Calculated properties

diamond cubic Si (space group Fd-3m), Pt on Si's site next to interstitial C, charge -1, spin 1/2, about Cs symmetry, nucleus: Si with 4 Si at 2.34 to 2.36 Å, 5.27 Å from the atom with the most spin, mean of 2 alike by HSE06 (remark: the isotropic part lacks core polarization) -> smallest-magnitude principal value of the ²⁹Si hyperfine tensor -11.8 MHz, middle principal silicon-29 HFC value by magnitude -12.1 MHz, silicon-29 hyperfine interaction along the principal axis of strongest coupling -16.2 MHz